Calculated properties

r2SCAN shifted to the HSE06 gap predicts that Li2HfSe3 (C2/m) has a refractive index at long wavelengths of 2.69, an electronic permittivity of 7.22, a refractive index at 589 nm of 3.00, a birefringence at long wavelengths of 0.161, a birefringence at 589 nm of 0.282 and an onset of direct absorption at 1 per μm of 2.69 eV. r2SCAN shifted to the HSE06 gap predicts that RbAg(SeO4)2 (C2/m) has a refractive index at 589 nm (at 20° from c) of 1.76, a refractive index at 589 nm (along b) of 2.52 and a refractive index at 589 nm (at 46° from a) of 2.66. r²SCAN gives the 121Sb Mössbauer spectrum of Fe4Sb3 (C2/m) a mean isomer shift against InSb of 0.24 mm/s. r2SCAN+rVV10 gives C8H12N2NiO4S (Pmc21) a quadrupole coupling size (Ni) of 10.1 MHz, a highest NQR line (Ni) of 5.43 MHz, a field gradient Vzz (S) of 0.82 ×10²¹ V/m², a field gradient's asymmetry (S) of 0.11, a quadrupole coupling size (S) of 1.37 MHz and a highest NQR line (S) of 0.688 MHz. r²SCAN predicts that Sc4Rh12P (Im-3m) has a mean Bader charge (Sc) of 1.63 e, a mean Bader charge (Rh) of -0.56 e and a mean Bader charge (P) of 0.20 e. r2SCAN+rVV10 predicts that Sr4Bi2Sb (I-42d) has a formation energy of -1.14 eV/atom. r2SCAN+rVV10 predicts that C2HN3PbS (Pbca) has an elastic constant (C44) of 11.6 GPa, an elastic constant (C55) of 22.0 GPa and an elastic constant (C66) of 5.9 GPa. r²SCAN gives CeAsS (Pnma) a volume of 23.0 Å³/atom.